| crystal | symmetry | system | functional | remark | average distance from the Cu site to its 6 nearest neighbors [Å] |
|---|---|---|---|---|---|
| YCuSn2S4 | P2/m | - | r²SCAN | - | 2.677 |
| CuBiTe | C2/c | on the lattice of AuBiTe | r²SCAN | doubtful: two programs disagree under PBEsol | 2.927 |
| SrCu2NiF8 | P2/m | - | GGA-PBEsol | not the ground state | 2.061 |